Computed values

| Formula | Space group | System | Method | Theoretical minimum direct band gap [eV] |
|---|---|---|---|---|
| rhombohedral Be<sub>2</sub>BO<sub>3</sub>H | #167 | (0001) in-plane biaxial strain of -1.5% | r2SCAN | 6.795 |
| Ge4S3Te | C2/m | - | HSE06 | 0.476 |